formula	symmetry	system	functional	remark	result
Sc2Mg2Zr	I4/mmm, #139	-	DFT (r2SCAN)	the magnetic order is undecided	maximum on-site magnetic moment 0.43 μ_B; saturation magnetic polarisation Js 0.12 T; magnitude of the spin polarisation of the Fermi-level density of states 29 %; lowest energy among non-FM spin configurations, referenced to FM 0.0 meV per magnetic atom
BiSc6S3	P21/m	-	hybrid DFT (HSE06)	-	theoretical Eg 0.00 eV
SrNiIn4	Cmcm, #63	-	DFT (r2SCAN)	-	bulk modulus B0 56 GPa
TiBe8Sn7As12P4	P1	-	r²SCANh	-	mean atomic volume 21.3 Å3/atom
La2AgIn8	P4/mmm	(100) surface	DFT (r2SCAN)	-	surface energy σ 0.75 J/m²
PtGe64	R-3m	-	r²SCAN+rVV10	-	shear elastic modulus 53 GPa; Young's modulus 127 GPa
ZnAl4As4Se	R3m, #160	neutral Se monovacancy, selenium-rich environment	DFT (r2SCAN)	-	E_f 3.91 eV
Cu2CdSiSeS3	Cm	-	TASK	-	theoretical direct–fundamental bandgap difference (TASK) 0.00 eV
Sc3SbTe3	P2_1/m, #11	-	r²SCAN+rVV10	-	mass density 5.29 g cm⁻³; energy relative to the most stable decomposition products 39 meV/atom; crystal binding energy relative to isolated atoms 4.59 eV/atom; density of states at the Fermi level 0.08 per eV per atom
WOs3	P6_3/mmc, #194	(20-21) facet	r²SCAN+rVV10	-	surface energy σ 3.98 J/m²
silver tantalate	R-3c, #167	-	DFT (r2SCAN)	-	net spin moment 0.00 Bohr magnetons per atom
In31OsTe16S32	Cm, #8	-	r²SCAN+rVV10	-	shear elastic modulus 13 GPa; Young's modulus 32 GPa
zinc-blende boron phosphide	F-43m, #216	(211) facet	r²SCAN+rVV10	may be polar	surface energy σ 2.67 J/m²
ordered HfGe0.5Si0.5O4	I-4, #82	(001) facet	band alignment (HSE06, as a correction to r²SCAN)	-	HSE06 electron injection barrier from cubic SiC 1.97 eV; HSE06 VBO for holes coming from cubic SiC 2.28 eV; lowest carrier injection barrier from cubic-phase SiC calculated with HSE06 for the lowest-energy facet 1.97 eV
AgInGeS4	I-4, #82	-	r²SCAN+rVV10	-	shear elastic modulus 17 GPa; Young's modulus 45 GPa
In4SbP3	Amm2	(124) surface	r²SCAN+rVV10	-	surface energy σ 0.68 J/m²
Tm2MgGe2	P4/mbm, #127	-	DFT (r2SCAN)	-	bulk modulus B0 83 GPa
Zn3W2O9	P2_1/m, #11	(101) facet	DFT (r2SCAN)	-	electron affinity (semilocal DFT) 3.18 eV; ionisation energy I at the semilocal level 7.16 eV
Zr5SiSb3	P63/mcm	-	DFT (r2SCAN)	-	mean atomic volume 21.0 Å3/atom
Cd(SH)Cl	P6_3mc, #186	-	hybrid DFT (HSE06)	-	theoretical minimum direct band gap 3.67 eV; theoretical SOC-corrected band gap 3.65 eV
ZnAlSbTe	P3m1, #156	-	hybrid DFT (HSE06)	-	theoretical minimum direct band gap 1.51 eV; theoretical SOC-corrected band gap 1.29 eV
ZrCrSi	Pnma, #62	-	DFT (r2SCAN)	-	maximum on-site magnetic moment 2.72 μ_B; saturation magnetic polarisation Js 0.00 T; magnitude of the spin polarisation of the Fermi-level density of states 0.00 %; lowest energy among non-FM spin configurations, referenced to FM -217 meV per magnetic atom
monoclinic arsenic selenide	-	C at the Se position	the study of a defect (r²SCAN+rVV10, against HSE06's band edges)	-	defect formation energy at mid-gap under the most favorable growth conditions 2.81 eV
SrYScTe4	Pnma	(100) surface	DFT (r2SCAN)	-	VBM depth below vacuum 4.82 eV